Simulation summary

| compound | case | theory | remark | oxygen-17 quadrupolar coupling C_Q [MHz] | EFG tensor asymmetry |
|---|---|---|---|---|---|
| reduced-density amorphous InGaZnO4 (ρ = 4.75 g cm⁻³) | O atom (bonded to 2 In and 2 Zn; 2.98 Å from the defect) at an O vacancy (charge 0; the missing O was bonded to 2 In, 1 Ga and 1 Zn; nearest metals Ga at 2.0 Å, Zn at 2.5 Å, In at 2.6 Å, In at 2.9 Å and Zn at 3.3 Å) | r2SCAN meta-GGA | such values missed their lab check; a learned potential made the glass; the sign means little, as η is near 1 | -2.55 | 0.94 |